Calculated properties

Sn1 Zr2 [#139]; HSE06; enthalpy of formation -0.50 eV atom⁻¹
chalcopyrite AgAlSe2; rMS-RPBEl; enthalpy of formation -0.57 eV atom⁻¹
Cd1 O3 Sn1 [#11]; AM05; enthalpy of formation -1.34 eV atom⁻¹
Al2 As4 B1 Ga1 [#160]; SCAN+rVV10; enthalpy of formation -0.24 eV atom⁻¹
Ge4SSeTe2 [R3m]; PBEsol (remark: doubtful: it relaxed to a cell whose proportions differ from the given one's by over 8%); enthalpy of formation -0.16 eV atom⁻¹
Hf1 Pd1 Pt1 Rh1 [#47]; PBEsol; enthalpy of formation -0.93 eV atom⁻¹
Cu2 Y1 Zr1 [#225]; r2SCAN+D3(BJ)-ATM; enthalpy of formation -0.09 eV atom⁻¹
Rh1 Si2 V5 [#115]; r2SCAN; enthalpy of formation -0.62 eV atom⁻¹